crystal & space group & case & functional & remark & result \\
\hline
C_Ti in the outermost atomic layer of Ti(0001) & - & optimized geometry has C off its nominal site & BEEF-vdW on rescaled rev-vdW-DF2 geometries & the same calculation in rev-vdW-DF2 missed its lab check on pure metals; magnetic, but relaxed without spin; a whole plane shifted sideways, so it may depend on the slab's size; reference state: metastable, as a structure with a displaced host atom lies over 1 eV lower & segregation energy (from the like site 4.5 Å deep, negative if this site is favored) -1.36 eV \\
initially bare m-ZrO₂(-111) at an oxygen replacement density of 6.8 nm⁻², with 2 Cl taking the place of each O & - & removal of one surface atom as ZrCl4(g), periodic surface cell, 1.33 nm² in area & rev-vdW-DF2//r2SCAN+rVV10 & not checked against measurements; a rebuilt layer, which a real surface needn't reach; an upper bound & removal energy (at the easiest site found, with any ligands taken from the surface) 0.90 eV \\
CF₃ on a clean silicon (100) surface, p(2×2) reconstruction with asymmetric (buckled) dimers & - & adsorbed without dissociation, 0.85/nm² & rev-vdW-DF2//r2SCAN+rVV10 & the same calculation in r2SCAN+rVV10 missed its lab check; at best metastable, as a reacted form is lower in r2SCAN+rVV10 & adsorption energy (negative if bound) -2.79 eV \\
pair of neutral Te and Hg atoms in vacuum & - & for the lowest state found, signed by the polarity of the mercury end & scalar-relativistic r2SCAN & - & dipole moment (0.9 Å apart) -1.48 D; dipole moment (1 Å apart) -2.00 D; dipole moment (1.1 Å apart) -1.22 D; dipole moment (1.2 Å apart) -0.26 D; dipole moment (1.3 Å apart) 0.49 D; dipole moment (1.4 Å apart) 1.04 D \\
reaction of OH⁻ with the cyclic Si(OH)₂O(SiH₂O)₂ cluster in water (strained SiO₂ model, breaking the Si–O bond of Si(OH)₂-O) & - & associative alternative to the lowest reaction path identified, at 1 M etchant with 3 more explicit waters & ωB97M-V/C-PCM//B3LYP-D4 & this method missed its lab check & Gibbs energy barrier at 25 °C (largest rise from the reactants or any minimum reached first) 64.9 kJ/mol \\
wurtzite BeO doped with 16.7% Zn on the cation sites & - & zero stress, one Be₄₀Zn₈O₄₈ special quasirandom structure (SQS) & LDA & not checked against measurements & longitudinal sound speed along c at open circuit 10.50 km/s \\
(40-43) twin boundary in WC-type WC & - & - & PBEsol + Landauer transport & the same calculation in r2SCAN missed its lab check on pure metals' clean boundaries & specific resistance 4.59 fΩ m²; mean electron reflection probability 58.4 %; Landauer conductance per area 0.1275 ×10¹⁵ S/m² \\
beta-Si₃N₄ & - & Pd atom occupying a Si lattice site, spin state with total moment 1 μB for defect charge -3 and 0 μB for defect charge -4 & r2SCAN & an unsure charge correction; such energies were too low in their lab check & vertical emission energy if radiative (electron capture at charge -3) 0.17 eV; vertical photoionization energy (electron release from charge -4) 2.19 eV; vertical emission energy if radiative (hole capture at charge -4) 2.80 eV; vertical photoionization energy (hole release from charge -3) 4.82 eV \\
the gas-phase dissociation Mg(NEtMe)(OH) → Mg(NEtMe) + OH & - & - & CCSD(T)//ωB97X-D3(BJ) & not checked against measurements & bond dissociation energy at 0 K 4.78 eV \\
amorphous InGaZnO_x (In/Ga/Zn molar ratio 2/1/3) & - & O atom (neighbours Zn at 2.06 Å (which has 4 O), In at 2.20 Å (5 O), In at 2.24 Å (5 O), In at 2.53 Å (6 O), In at 2.54 Å (6 O); 2.89 Å from the defect) at an O vacancy holding one H (charge 0; as H on metal; the missing O was bonded to 2 In, 1 Ga and 1 Zn; nearest metals In at 1.7 Å, In at 1.8 Å, Ga at 2.5 Å, Zn at 2.6 Å and Zn at 3.2 Å) & HSE06 on r2SCAN geometries & a learned potential made the glass; this form is never the stable one in HSE06 & net s spin on the atom (in its PAW sphere) 0.004 electrons; net p spin on the atom (in its PAW sphere) 0.053 electrons \\
WAlB & Cmcm & (011) top surface, current in that plane and perpendicular to [100], single crystal with fully diffuse surfaces & r2SCAN + a Boltzmann size-effect model & not checked against measurements; its bulk resistivity comes from a calculation that missed its lab check & square-wire resistivity at 295 K (5 nm wide) 191 μΩ cm; square-wire resistivity at 295 K (10 nm wide) 123 μΩ cm; square-wire resistivity at 295 K (20 nm wide) 88.0 μΩ cm \\
N_2O≡Si dangling bond near the Si(001)/Si₄O₅N₂ interface & - & 1.9 Å into the amorphous Si4O5N2 from interface 1, total charge 0, reaction: Si-H → bare Si + H on a nearby anion & r2SCAN & one path at one site in one model; not checked against measurements & forward barrier 3.40 eV; reverse barrier 0.53 eV; reaction energy (final less initial state) 2.87 eV \\
the reaction SiH4* + Cl* → SiH3* + HCl* on Si-terminated tetragonal MoSi2(112) & - & - & harmonic transition-state theory on r2SCAN+rVV10//rev-vdW-DF2 & the same calculation in rev-vdW-DF2 missed its lab check on barriers & log10 of the forward rate constant in s⁻¹ (200 °C, per site at unit coverages) -3.9; log10 of the forward rate constant in s⁻¹ (300 °C, per site at unit coverages) -1.3; log10 of the forward rate constant in s⁻¹ (400 °C, per site at unit coverages) 0.6; log10 of the backward rate constant in s⁻¹ (300 °C, per site at unit coverages) 4.8 \\
amorphous SiO₂ containing one OH for every six silicon atoms (simulated as Si₃₆O₇₅H₆) & - & reaction Si-O + NH3 → Si-NH2 + H-O of one molecule with one Si-O bond, product state for one 1.64 Å Si–O bond chosen for a low-energy transition state, attacked Si bonded to 4 O, leaving O bonded to 2 Si with a bond angle of 120° & r2SCAN+rVV10 & the glass is a bond-switching model & distance from the attacked Si to the leaving O 3.15 Å; distance from the attacked Si to the molecule's N 1.71 Å; distance from the molecule's N to the transferred H 1.62 Å; distance from the leaving O to the transferred H 1.01 Å \\
pristine Al(111) & - & C atom (bonded to 2 C and N) of intact adsorbed aniline, adsorbed at a surface density of 0.91 × 10¹⁴ per cm² & r2SCAN on r2SCAN+rVV10 geometries & - & Bader charge of C (ground state) 0.25 e; Bader charge of C (with the core hole, counting its charge) -0.90 e; adsorbate's gain of Bader electrons with the core hole (which overstates the charge transfer) 0.76 \\
wurtzite Ga₀.₇₅Sc₀.₂₅N doped with 12.5% Lu on the cation sites & - & zero stress, one Ga₃₀Sc₁₂Lu₆N₄₈ SQS supercell, coherent switching path through the planar layered-hexagonal structure & HSE06 on r2SCAN+rVV10 geometries & - & theoretical band gap (at the transition state) 2.58 eV \\